When the (110) surface of CdZnS2 in I-42d (4.0 Å film) is calculated with MACE-MPA-0 (machine-learned potential), the surface energy is 0.29 J/m².

When the (101) surface plane of LaTa₂Fe₃ in P4/mmm (11.6 Å thick) is calculated with BEEF-vdW (remark: doubtful: it includes the strain energy of another functional's geometry), the surface energy is 2.31 J/m².

We ran DFT (r2SCAN) on the (101) surface plane of BaRuP in P4/nmm (11.2 Å thick) and found that its surface energy is 0.94 J/m².

We ran DFT (r2SCAN) on the (110) surface plane of MgZn₂O₃ in C222₁ (12.9 Å thick) and found that its surface energy is 1.94 J/m².

When the (110) surface plane of Sr₂OTe in Cmcm (4.1 Å thick) is calculated with hybrid DFT (HSE06), the surface energy is 0.49 J/m².

When the (11-20) surface plane of Pb₄SnS₄Te in R3m (4.2 Å thick) is calculated with DFT (r2SCAN), the surface energy is 0.18 J/m².

We ran r2SCAN+SOC on the (101) surface of Sc3Ru2Al in P4/mmm (12.3 Å film) and found that its surface energy is 2.09 J/m².

When the (100) surface of Mo2Sb3 in C2/m (5.9 Å film) is calculated with DFT-PBEsol, the surface energy is 0.68 J/m².

When the (110) surface of TiTa in P4/mmm (8.2 Å film) is calculated with DFT-PBEsol, the surface energy is 2.19 J/m².

When the (010) surface plane of Na₂PtS₂ in Immm (9.9 Å thick) is calculated with DFT (LDA) (remark: doubtful: it includes the strain energy of another functional's geometry), the surface energy is 0.56 J/m².

When the (10-11) surface plane of Ag₇Cu₂ in R-3 (8.3 Å thick) is calculated with r2SCAN+rVV10, the surface energy is 1.42 J/m².

We ran PET-OMat-S (machine-learned potential) on the (001) surface of NbCoGe in Pnma (10.6 Å film) and found that its surface energy is 2.43 J/m².

We ran DFT (r2SCAN) on the (001) surface plane of IrInO₄ in P2₁/c (5.2 Å thick) and found that its surface energy is 1.46 J/m².

When the (11-20) surface plane of Ga₃AlP₃Sb in R3m (7.9 Å thick) is calculated with MACE-MPA-0 (machine-learned potential), the surface energy is 0.55 J/m².

When the (11-20) surface plane of SrPb₂Te₃ in P-3m1 (9.2 Å thick) is calculated with DFT-PBEsol, the surface energy is 0.40 J/m².

We ran MACE-MPA-0 (machine-learned potential) on the (11-20) surface of ZrNbW2N4 in P-6m2 (4.4 Å film) and found that its surface energy is 1.58 J/m².